According to r²SCAN+rVV10, for the best-conducting or the mean polarisation, tetragonal BaCdSbP (space group P4/nmm) has an energy of the lowest plasmon for the best-conducting or the mean polarisation of 12.34 eV.

According to r²SCAN+rVV10, for the best-conducting or the mean polarisation, hexagonal antiperovskite NaBa3N has an energy of the lowest plasmon for the best-conducting or the mean polarisation of 6.89 eV.

According to PBEsol, for the best-conducting or the mean polarisation, NiHgIn4 (space group Cmmm) (wavelength: 633, thickness: 10) has an energy of the lowest plasmon for the best-conducting or the mean polarisation of 11.41 eV.

At the r²SCAN, for the best-conducting or the mean polarisation level, cubic Ca-Mg-Hg compound Ca4Mg3Hg (space group Im-3m) shows an energy of the lowest plasmon for the best-conducting or the mean polarisation of 9.66 eV.

According to r²SCAN, for the best-conducting or the mean polarisation, rhombohedral Li-Zn-Al-Sn compound Li12Zn3Al3Sn2 (space group R3m) (remark: above a zero of ε1 at 1.88 eV that is too damped to count) has an energy of the lowest plasmon for the best-conducting or the mean polarisation of 12.52 eV.

According to r²SCAN+rVV10, for the best-conducting or the mean polarisation, rhombohedral Hg2AuSbF6 (space group R3) has an energy of the lowest plasmon for the best-conducting or the mean polarisation of 3.28 eV.

At the PBE, for the best-conducting or the mean polarisation level, CsCl-type CaPd (wavelength: 250, thickness: 10) shows an energy of the lowest plasmon for the best-conducting or the mean polarisation of 9.08 eV.

At the r²SCAN, for the best-conducting or the mean polarisation level, rhombohedral Li-Pd-Sn compound Li2Pd2Sn (space group R-3m) (remark: above a zero of ε1 at 4.32 eV that is too damped to count) shows an energy of the lowest plasmon for the best-conducting or the mean polarisation of 12.69 eV.

At the r²SCAN+rVV10, for the best-conducting or the mean polarisation level, LuBiTe (space group P4/nmm) shows an energy of the lowest plasmon for the best-conducting or the mean polarisation of 16.66 eV.

According to r²SCAN, for the best-conducting or the mean polarisation, tetragonal Pd-In-Ga compound Pd5In4Ga (space group P4/mmm) (wavelength: 800, thickness: 10) (remark: above a zero of ε1 at 3.79 eV that is too damped to count) has an energy of the lowest plasmon for the best-conducting or the mean polarisation of 12.77 eV.

At the r²SCAN, for the best-conducting or the mean polarisation level, hexagonal indium niobium sulfide (In3NbS2) (space group P-6m2) (wavelength: 886, thickness: 10) shows an energy of the lowest plasmon for the best-conducting or the mean polarisation of 9.51 eV.

At the r²SCAN, for the best-conducting or the mean polarisation level, cubic Li-Mg-Pt compound Li2MgPt (space group F-43m) shows an energy of the lowest plasmon for the best-conducting or the mean polarisation of 7.09 eV.

According to r²SCAN+rVV10, for the best-conducting or the mean polarisation, tetragonal YSbTe4 (space group P4/nmm) has an energy of the lowest plasmon for the best-conducting or the mean polarisation of 16.84 eV.

According to r²SCAN, for the best-conducting or the mean polarisation, tetragonal lithium titanium oxide (LiTiO2) (space group I4_1/amd) has an energy of the lowest plasmon for the best-conducting or the mean polarisation of 2.42 eV.

At the PBEsol, for the best-conducting or the mean polarisation level, tetragonal Ag-Al compound AgAl2 (space group I4/mmm) (wavelength: 4000, thickness: 10) shows an energy of the lowest plasmon for the best-conducting or the mean polarisation of 14.52 eV.

According to r²SCAN, for the best-conducting or the mean polarisation, trigonal Nb2NS2 (space group P-3m1) (wavelength: 633, thickness: 10) has an energy of the lowest plasmon for the best-conducting or the mean polarisation of 8.36 eV.

At the r²SCAN, for the best-conducting or the mean polarisation level, tetragonal lithium aluminum silicide (Li2AlSi3) (space group P-4m2) shows an energy of the lowest plasmon for the best-conducting or the mean polarisation of 15.69 eV.

At the r²SCAN, for the best-conducting or the mean polarisation level, Ca2MgIn3 (space group P4/mmm) shows an energy of the lowest plasmon for the best-conducting or the mean polarisation of 11.45 eV.

According to PBEsol, for the best-conducting or the mean polarisation, SrPt2Al2 (space group I4/mmm) (wavelength: 633, thickness: 10) has an energy of the lowest plasmon for the best-conducting or the mean polarisation of 14.46 eV.

At the r²SCAN, for the best-conducting or the mean polarisation level, CaGaN (space group P4/nmm) (remark: above a zero of ε1 at 2.27 eV that is too damped to count) shows an energy of the lowest plasmon for the best-conducting or the mean polarisation of 12.58 eV.

At the r²SCAN, for the best-conducting or the mean polarisation level, 1T-LiTiS2 (space group P-3m1) shows an energy of the lowest plasmon for the best-conducting or the mean polarisation of 1.50 eV.

According to r²SCAN+rVV10, for the best-conducting or the mean polarisation, trigonal Hf4NiP2Te2 (space group P-3m1) has an energy of the lowest plasmon for the best-conducting or the mean polarisation of 18.73 eV.

At the r²SCAN+rVV10, for the best-conducting or the mean polarisation level, orthorhombic strontium indium germanide (Sr3In2Ge) (space group Cmcm) shows an energy of the lowest plasmon for the best-conducting or the mean polarisation of 11.01 eV.

According to r²SCAN, for the best-conducting or the mean polarisation, tetragonal LuNiBN (space group P4/nmm) has an energy of the lowest plasmon for the best-conducting or the mean polarisation of 19.72 eV.